Computed values

r2SCAN+D3(BJ) run on MoVS2Se2 (P-6m2), neutral Se on the Mo site (Se(Mo)), supercell of 24 atoms finished: average outward movement of the atoms coordinating the defect site = 0.126 Å, maximum host-atom displacement Δr_max = 0.179 Å